Simulation summary

r2SCAN shifted to the HSE06 gap run on CaAgAlF6 (P-31c) finished: refractive index for 589 nm light polarised normal to the c axis = 1.48, refractive index along the c axis at 589 nm = 1.47
r2SCAN+rVV10 shifted to the HSE06 gap run on C17H16N4O2 (P-1) finished: real part of the refractive index at 589 nm with the electric field 44° off the a axis = 1.65, RI at 589 nm (43° from the c axis) = 1.81, refractive index n at 36° from [010] (λ = 589 nm) = 1.92
r2SCAN+rVV10 shifted to the HSE06 gap run on KIn2AlCl6 (P-3m1) finished: refractive index for 589 nm light polarised normal to the c axis = 1.88, refractive index along the c axis at 589 nm = 1.84
r2SCAN shifted to the HSE06 gap run on KAl(CO3)2 (R-3) finished: refractive index for 589 nm light polarised normal to the c axis = 1.65, refractive index along the c axis at 589 nm = 1.48
r2SCAN shifted to the HSE06 gap run on LiLaW2O8 (P-1) finished: real part of the refractive index at 589 nm with the electric field 45° off the a axis = 2.04, RI at 589 nm (21° from the c axis) = 2.08, real part of the refractive index at 589 nm with the electric field 46° off the a axis = 2.13
r2SCAN+rVV10 shifted to the HSE06 gap run on Pr5C2Br9 (P2_1/c) finished: RI at 589 nm (11° from the c axis) = 2.42, real part of the refractive index at 589 nm with the electric field 23° off the a axis = 2.66, RI at 589 nm (along b) = 2.89
r2SCAN+rVV10 shifted to the HSE06 gap run on Tl3TmY2S6 (C2/m) finished: RI at 589 nm (along b) = 2.72, refractive index along the a axis at 589 nm = 2.72, index of refraction at 589 nm for light polarized perpendicular to the ab-plane = 2.83
r2SCAN+U+rVV10 shifted to the HSE06 gap run on CoClF2 (P-1) finished: refractive index at 589 nm nearly normal to the ab plane = 1.51, real part of the refractive index at 589 nm with the electric field 12° off the a axis = 1.57, refractive index n at 14° from [010] (λ = 589 nm) = 1.78